First-principles data

| Compound | Space group | Case | Functional | Substitution energy E_sub [eV] |
|---|---|---|---|---|
| ordered ZnS0.625Te0.375 | #156 | Zn-site Cd (site 6 of 8), substitution level 1/32 | r2SCAN+SOC | 0.2 |